Calculated properties

DFT (r2SCAN) predicts that a neutral P-on-Cu antisite defect in CuCoSr₂P₂ in P-6m2 (supercell of 24 atoms) (remark: doubtful) has a total spin magnetic moment of the cell of 5.241 μ_B.
DFT (r2SCAN) gives Co substituting for Pt in L12 Pt3Sn in Pm-3m (1 in 24) (remark: doubtful) a total spin magnetic moment of the cell of 2.279 μ_B.
DFT (PBEsol) predicts that a neutral vacant In site (site 2 of 2) in In₂YKI₆ in R3 (supercell of 30 atoms) (remark: doubtful: the moment doesn't fit the electron count, so bands are partly filled on this k-mesh) has a total spin magnetic moment of the cell of 0.778 μ_B and a largest atomic spin magnetic moment of 0.237 μ_B.
r2SCAN+D3(BJ)-ATM predicts that Ti3Sn12S15P2Se13 in Cm (far pair) (remark: doubtful: the moment doesn't fit the electron count, so bands are partly filled on this k-mesh) has a total spin magnetic moment of the cell of 0.750 μ_B and a largest atomic spin magnetic moment of 0.124 μ_B.
TPSS gives a Ru-for-Sr substitution (17-fold site) in beta-strontium orthosilicate (on 1 of 8 sublattice sites) (remark: doubtful: the run may have ended in a false, metastable or unconverged electronic or spin state) a total spin magnetic moment of the cell of 2 μ_B and a largest atomic spin magnetic moment of 1.625 μ_B.
HSE06+D3(BJ) predicts that a neutral Se-on-W antisite in WVS3Se in Imm2 (24-atom cell) has a total spin magnetic moment of the cell of 4 μ_B and a largest atomic spin magnetic moment of 1.168 μ_B.
r2SCAN+D3(BJ) predicts that a Cd-for-Bi substitution (site 2 of 2) in ZrBi₂CaO₆ in R3 (on 1 of 8 sublattice sites) has a total spin magnetic moment of the cell of 1 μ_B and a largest atomic spin magnetic moment of 0.083 μ_B.
DFT-LDA gives a neutral Sn-on-Se antisite defect (7-fold site) in Sn₂SrCs₂Se₄ in C2/m (supercell of 27 atoms) a total spin magnetic moment of the cell of 1.928 μ_B and a largest atomic spin magnetic moment of 0.376 μ_B.